Computed values

compound  case  theory  remark  result
the gas-phase dissociative electron attachment e⁻ + BI → B⁻ + I  -  CCSD(T)//ωB97X-D3(BJ)  not checked against measurements  minimum energy thermochemically required for the reaction at 0 K 3.10 eV
bare Ru(0001) slab  reaction Ru(C6H6)(chd) → C12H13Ru* + H* (by C-H scission; Ru(C6H6)(chd) = (benzene)(1,3-cyclohexadiene)ruthenium) at a full inhibitor layer of acetylacetone (enol) (bound by Hacac → C5H7O2* + ½ H2; 2.5 per nm²), less one molecule per cell,, 1.57 nm² cell, gas at 10 Pa  transition-state theory on rev-vdW-DF2//r2SCAN+rVV10  not checked against measurements; a spectator ligand has slipped on or left its metal; its electronic state is in doubt; with estimated vibrations  log10 of the backward rate constant (s⁻¹) at 250 °C 7.9
gaseous SnF(NH2)2  name: diamidofluorotin  B2GP-PLYP-D3(BJ)//ωB97X-D3(BJ)  not checked against measurements  first vertical ionization energy 8.31 eV; adiabatic ionization energy (AIE) 7.57 eV; electron affinity at the fixed neutral geometry 1.89 eV; adiabatic electron affinity (AEA) 2.58 eV; vertical detachment energy of the anion 3.22 eV
the gas-phase dissociation TaCl2I → TaCl2 + I  -  B2GP-PLYP-D3(BJ)//ωB97X-D3(BJ)  not checked against measurements; a ground state's spin is unsure  D_0 3.43 eV